## Hf2Zr2Os2PdPtSb4 in Pmm2, (100) surface
DFT (r2SCAN) results
work function: 4.03 eV

## Ca2PbS3 in Cmcm
r2SCAN+rVV10 results
density: 4.40 g/cm³
energy above competing phases: 18 meV/atom
cohesive energy: 4.66 eV/atom

## KMoO3 in Pm-3m
DFT (r2SCAN) results
formation energy: -2.25 eV/atom

## iron(III) tantalate in I41md
derived from displacements and Berry phases for the dielectric response (r2SCAN+U) results
mean frequency of the polar vibrations: 163 cm⁻¹